Computed values

Ag3Mg2AuGe2Te8 (P-4), temperature: 300 by Boltzmann equation in r2SCAN+rVV10 => mean width of the phonons, as a share of their frequency, at 300 K by the Boltzmann equation in r2SCAN 8.69 %
K2B2S5 (Pnma) by Boltzmann equation in r2SCAN => mean width of the phonons, as a share of their frequency, at 300 K by the Boltzmann equation in r2SCAN 9.33 %
Tl2ZnSiTe4 (I-42m), temperature: 300 by Boltzmann equation in r2SCAN+rVV10 => mean width of the phonons, as a share of their frequency, at 300 K by the Boltzmann equation in r2SCAN 9.26 %
RaSiO3 (P212121), temperature: 300 by Boltzmann equation in r2SCAN => mean width of the phonons, as a share of their frequency, at 300 K by the Boltzmann equation in r2SCAN 21.86 %
Cs4RbSiBiAs2 (P21/m), temperature: 300 by Boltzmann equation in r2SCAN => mean width of the phonons, as a share of their frequency, at 300 K by the Boltzmann equation in r2SCAN 8.33 %
Sr3CaO4 (Pm-3m), temperature: 300 by Boltzmann equation in r2SCAN => mean width of the phonons, as a share of their frequency, at 300 K by the Boltzmann equation in r2SCAN 19.80 %
Cs2ZnPb (P42/m) by Boltzmann equation in r2SCAN => mean width of the phonons, as a share of their frequency, at 300 K by the Boltzmann equation in r2SCAN 12.90 %
RaZrSe3 (P63cm), temperature: 300 by Boltzmann equation in r2SCAN+rVV10 => mean width of the phonons, as a share of their frequency, at 300 K by the Boltzmann equation in r2SCAN 8.44 %